First-principles data

## CdMnBrCl3, two-dimensional (2D) nanosheet
DFT (PBE) results
remark: doubtful: it includes the strain energy of another functional's geometry
enthalpy of mixing from the two-dimensional end members CdMnCl4 and CdMnBr4 of the same structure type: 1.125 meV/atom